First-principles data

Formula	Case	Functional	Remark	log10 of the thermal desorption rate constant k_des in s⁻¹ at 200 °C	log10 of the thermal desorption rate constant k_des in s⁻¹ at 300 °C	log10 of the thermal desorption rate constant k_des in s⁻¹ at 400 °C
CHCOH/Ir(211)	-	detailed balance with unit sticking on RPBE//rev-vdW-DF2	the same calculation in rev-vdW-DF2 missed its lab check on binding energies	-13.3	-7.7	-3.9
CH3 on Al-terminated gamma-TiAl(110)	-	detailed balance with unit sticking on RPBE//rev-vdW-DF2	the same calculation in rev-vdW-DF2 missed its lab check on binding energies	-0.3	2.3	4.2
HfI3/HfSi(210) (Si termination, lattice parameters b < c < a)	-	detailed balance with unit sticking on rev-vdW-DF2	this method missed its lab check on binding energies	-28.6	-20.5	-14.8
SiI3N(CH3)2 adsorbate on a Mo/Si-terminated (110) slab of tetragonal MoSi2	-	detailed balance with unit sticking on r²SCAN+rVV10//rev-vdW-DF2	the same calculation in rev-vdW-DF2 missed its lab check on binding energies	-10.4	-5.5	-2.0
CpH adsorbed on Rh(211)	-	detailed balance with unit sticking on r²SCAN+rVV10//rev-vdW-DF2	the same calculation in rev-vdW-DF2 missed its lab check on binding energies; the slab's lower magnetic state isn't used	-14.8	-9.1	-5.2
AlHBr2 on the Al-terminated (110) surface of Al3Ti	-	detailed balance with unit sticking on RPBE//rev-vdW-DF2	the same calculation in rev-vdW-DF2 missed its lab check on binding energies	3.2	5.6	7.2
CH3NCH2 on Si-terminated MnP-type RhSi(011), axes b < a < c	-	detailed balance with unit sticking on r²SCAN+rVV10//rev-vdW-DF2	the same calculation in rev-vdW-DF2 missed its lab check on binding energies	0.1	2.9	4.9
AlH2F/Mo(110)	-	detailed balance with unit sticking on rev-vdW-DF2	this method missed its lab check on binding energies; some starts fell apart, so it may be short-lived	-14.7	-9.3	-5.5
atomic Br adsorbed on Si-terminated C54-TiSi2(111)	-	detailed balance with unit sticking on optB88-vdW//rev-vdW-DF2	the same calculation in rev-vdW-DF2 missed its lab check on binding energies	-16.0	-10.8	-7.1
ScCp3 adsorbed on Al/Sc-terminated Al3Sc(111)	-	detailed balance with unit sticking on r²SCAN+rVV10//rev-vdW-DF2	the same calculation in rev-vdW-DF2 missed its lab check on binding energies	2.5	5.1	6.9
cod adsorbed on Al/Ir-terminated IrAl(110)	cod: 1,5-cyclooctadiene	detailed balance with unit sticking on rev-vdW-DF2	this method missed its lab check on binding energies	-0.2	3.1	5.5
Co(tmeda)Cl2 adsorbed on Co/Si-terminated CoSi(100)	tmeda: tetramethylethylenediamine	detailed balance with unit sticking on optB88-vdW//rev-vdW-DF2	the same calculation in rev-vdW-DF2 missed its lab check on binding energies	-17.1	-10.5	-5.9
Ru(C2H5)Cp(CO)2 adsorbed on Ru(0001)	-	detailed balance with unit sticking on optB88-vdW//rev-vdW-DF2	the same calculation in rev-vdW-DF2 missed its lab check on binding energies	-8.5	-3.6	-0.2
HCl on the Al-terminated (110) surface of Al3Ta	-	detailed balance with unit sticking on rev-vdW-DF2	this method missed its lab check on binding energies	11.2	11.6	11.9
Ni(PF3)4 adsorbed on Ni-terminated δ-Ni2Si(100) (axes b < a < c)	-	detailed balance with unit sticking on rev-vdW-DF2	this method missed its lab check on binding energies; some starts fell apart, so it may be short-lived	12.4	13.3	13.8
CO adsorbed on N-terminated ε-TaN(10-11)	-	detailed balance with unit sticking on RPBE//rev-vdW-DF2	the same calculation in rev-vdW-DF2 missed its lab check on binding energies	4.4	6.6	8.1
SiI3CH2CHCH2 adsorbed on Ni/Si-terminated NiSi(010) (axes b < a < c)	-	detailed balance with unit sticking on r²SCAN+rVV10//rev-vdW-DF2	the same calculation in rev-vdW-DF2 missed its lab check on binding energies	-8.3	-3.4	0.1
WI4 adsorbed on Si-terminated tetragonal WSi2(112)	-	detailed balance with unit sticking on RPBE//rev-vdW-DF2	the same calculation in rev-vdW-DF2 missed its lab check on binding energies; the surface itself rearranges; some starts fell apart, so it may be short-lived	-1.6	1.8	4.2
CH2NH adsorbed on Hf/N-terminated HfN(100)	-	detailed balance with unit sticking on r²SCAN+rVV10//rev-vdW-DF2	the same calculation in rev-vdW-DF2 missed its lab check on binding energies	-8.8	-4.3	-1.2
CH3CH2CH3 adsorbed on Si-terminated TaSi2(10-12)	-	detailed balance with unit sticking on rev-vdW-DF2	this method missed its lab check on binding energies	11.8	12.3	12.5
WF5/W(110)	-	detailed balance with unit sticking on r²SCAN+rVV10//rev-vdW-DF2	the same calculation in rev-vdW-DF2 missed its lab check on binding energies	-26.4	-18.5	-12.9
HN(CH3)2 on the Si-terminated (10-12) surface of NbSi2	-	detailed balance with unit sticking on RPBE//rev-vdW-DF2	the same calculation in rev-vdW-DF2 missed its lab check on binding energies	12.8	13.4	13.8
cyclic CH2CH2CH2CH2CH2CH2 adsorbed on the Co(0001) surface	-	detailed balance with unit sticking on rev-vdW-DF2	this method missed its lab check on binding energies	9.1	10.2	10.8
HCl adsorbed on the Si/Ti termination of Ti5Si3(0001)	-	detailed balance with unit sticking on optB88-vdW//rev-vdW-DF2	the same calculation in rev-vdW-DF2 missed its lab check on binding energies; the program warned about an electronic state	9.6	10.4	10.9